Cs2Na2NpTe4 in C2/m, monoclinic / r2SCAN+rVV10 / unsigned quadrupole coupling constant (QCC) of Na 0.543 MHz / highest Na NQR frequency 0.272 MHz
lanthanum dimolybdate in P1, triclinic / HSE06 / calculated energy gap 4.15 eV
MgTiI4 in P2/m, monoclinic / r2SCAN+U+rVV10 / maximum sphere-projected spin moment 1.69 Bohr magnetons
Zn2Ga in Cmcm, orthorhombic / r²SCAN / volume per atom 15.8 A^3/atom